Simulation summary

* H-covered GaP(001)-2×2, reaction Ga(C2H5)3(g) + H* → Ga(C2H5)2* + C2H6(g) (exchange with a surface group; the molecule's C atom bonds to the surface group's H atom, and the rest of the molecule stays on the surface) at a surface P atom, one H on each dimer, 1.18 nm² cell: r²SCAN+rVV10 (remark: not checked against measurements) adsorption energy before reaction (negative if bound) -1.21 eV, reaction energy (from the separated reactants to the separated products) -1.59 eV, reaction energy (from the separated reactants to the adsorbed products, before desorption) -1.49 eV
* chlorine-terminated Ge(001)-2×1 surface, reaction BH3(g) + Cl* → BH2* + HCl(g) (exchange with a surface group; the two bonds swap partners) at a surface Sn atom next to Ge, 2.56 nm² cell: ωB97M-V//r²SCAN+rVV10 (remark: not checked against measurements) adsorption energy before reaction (negative if bound) -0.47 eV, reaction energy (from the separated reactants to the separated products) 0.38 eV
* 3C-SiC(001)-2×1, otherwise covered with H, reaction SiHCl3(g) → SiCl3* + H* (dissociative adsorption) at the two atoms of one dimer (bare Si and bare Si), 1.52 nm² cell: RPBE//r²SCAN+rVV10 (remark: not checked against measurements) adsorption energy before reaction (negative if bound) 0.29 eV, reaction energy (from the separated reactants to the product) -1.75 eV
* hydroxylated Al2O3(0001) of the α phase, with 15.3 bridging OH groups per nm², reaction O-TiCl3* + H2O → O-TiCl2(OH)* + HCl (co-reactant's ligand exchange; following O-H* + TiCl4 → O-TiCl3* + HCl; the grafted Ti is bonded to one O and two OH of the surface), 1.37 nm² cell: r²SCAN+rVV10 (remark: not checked against measurements) adsorption energy before reaction (negative if bound) -0.80 eV, reaction energy (from the separated reactants to the separated products) 0.22 eV, reaction energy (from the separated reactants to the adsorbed products, before desorption) -0.39 eV, desorption energy of the gaseous product 0.61 eV
* α-cristobalite SiO2(101) with 4.9 Cl per nm², etch step (*O)SiCl3 + Cl2(g) → *OCl + SiCl4(g) (Cl2 breaking the last Si-O back bond; once the site has reacted with 2 HCl), 1.63 nm² cell: r²SCAN+rVV10 (remark: not checked against measurements) adsorption energy before reaction (negative if bound) -0.27 eV, reaction energy (from the separated reactants to the separated products) 1.40 eV, reaction energy (from the separated reactants to the adsorbed products, before desorption) 1.07 eV, desorption energy of the gaseous product 0.33 eV
* H-Si(111) surface, reaction SnCl2(g) + H* → SnHCl2* (insertion in a surface bond) at a surface Si atom, 1.15 nm² cell: HSE06-D3(BJ)//r²SCAN+rVV10 with a CCSD(T) cluster correction (remark: not checked against measurements) adsorption energy before reaction (negative if bound) -0.54 eV, reaction energy (from the separated reactants to the product) -0.53 eV
* amorphous AlF3, ligand transfer F* + B(CH3)3 → CH3* + BF(CH3)2, which hands CH3 to a top Al atom (originally bonded to 5 F), 1.39 nm² cell: ωB97M-V//r²SCAN+rVV10 (remark: not checked against measurements; one site of one small amorphous model) adsorption energy before reaction (negative if bound) -0.62 eV, reaction energy (from the separated reactants to the separated products) 0.25 eV, reaction energy (from the separated reactants to the adsorbed products, before desorption) -0.13 eV, desorption energy of the gaseous product 0.38 eV
* β-Si3N4(0001) with 6.0 F and 6.0 NH per nm², etch step (*N)2SiF2 + H(g) → (*N)SiF2• + *NH (H• breaking the Si-N back bond, from the N side; once the site has reacted with 1 HF; the site also has a dative bond to *NH2), 1.50 nm² cell: RPBE//r²SCAN+rVV10 (remark: not checked against measurements) adsorption energy before reaction (negative if bound) 0.05 eV, reaction energy (from the separated reactants to the product) 0.89 eV, reaction energy (from the separated reactants to the product, at the best site found) -0.28 eV